Simulation summary

Hf2Pt2Se3S5, sheet, +1.5% equibiaxial in-plane strain by r2SCAN+rVV10 -> ionization energy 6.10 eV